Simulation summary

Task: estimate the r²SCAN+rVV10 result for a gain peak (mostly the symmetric N-H stretch of weakly hydrogen-bonded NH2 bonded to Si) in the infrared difference spectrum (after less before, reacting groups only, field normal to the surface, 20 cm-1 line width) of the step N-H* + SiMe2(NMe2)2 → N-SiMe2(NMe2)* + HNMe2 on β-Si3N4(0001) covered with NH2 (6.0 nm⁻²) and NH (6.0 nm⁻²) (1.5 nm² cell) (remark: not checked against measurements; the product may have lower forms).
Answer: IR band strength gained per cell, quoted for a single line with the same peak height 31 km/mol